Simulation summary

- freestanding (110)-oriented tetragonal Hf₀.₅Zr₀.₅O₂ (P42/nmc) thin film with a thickness of 6 cation layers, 3.6 x 3.6 x 5.2 Å reference cell for hkl, interleaved Hf and Zr planes, top and bottom surfaces each with 3 H₂O adsorbed per 26 Å² cell: LDA on r²SCAN+rVV10 geometries (remark: the same calculation in r2SCAN+rVV10 missed its lab check; the bare film is only metastable) ΔE per adsorbed H₂O with respect to the clean film (negative when adsorption is favored) -1.823 eV